formula, case, method, remark, result
substitutional W on the Ni site at the Σ3 (112)[1-10] symmetric tilt grain boundary of CsCl-type NiAl, one solute atom per 0.80 nm², PBEsol, not checked against measurements, "Rice-Wang embrittlement energy per solute atom, signed negative for embrittlers and positive for cohesion enhancers, solute at its lowest-energy site on either fracture surface 0.10 eV"
amorphous In-Ga-Zn oxide (In:Ga:Zn = 3:1:1), "O atom (bonded to 1 In, 1 Ga and 1 Zn; 3.39 Å from the defect) at an O vacancy (charge +2; the missing O was bonded to 1 In and 3 Zn; nearest metals Zn at 2.2 Å, Zn at 2.6 Å, In at 2.7 Å, Zn at 2.7 Å and Zn at 3.3 Å)", LAK on r2SCAN geometries, such values missed their lab check; a learned potential made the glass, C_Q (e²qQ/h) of ¹⁷O 4.60 MHz